Calculated properties

Task: estimate the DFT-HSE06 result for zinc-blende SiGe [F-43m] (-2.4% uniaxial deformation along [001]).
Answer: calculated band gap 0.73 eV
Experimentally, Si0.5Ge0.5 (alloy, amorphous) has an optical gap of 1.43 eV (film, hydrogenated a-Si,Ge:H, about 50 at.% Ge, magnetron sputtered, Tauc plot).

Q: What does GFN1-xTB (tight binding) give for ZrSnPt<sub>3</sub>Se<sub>10</sub> [P3m1] (+1.6% equibiaxial strain in (0001), other strain components zero) (remark: doubtful: it relaxed to a cell whose proportions differ from the given one's by over 8%)?
A: The calculated band gap is 0.00 eV.

Task: estimate the DFT (LDA) result for Hf2Ir3Ni3 [Pmmm].
Answer: calculated band gap 0.00 eV

Task: estimate the DFT (LDA) result for ZrGa<sub>12</sub> [Fm-3m].
Answer: calculated band gap 0.00 eV